Computed values

When La2PSb in P4/mmm (on the lattice of La2AsSb) is calculated with PET-OMat-S (machine-learned potential) (remark: without LO-TO splitting), the highest optical phonon frequency at Γ is 147 1/cm.

When LuNbO4 in Cmcm, orthorhombic is calculated with PBEsol (remark: without LO-TO splitting), the highest optical phonon frequency at Γ is 885 1/cm.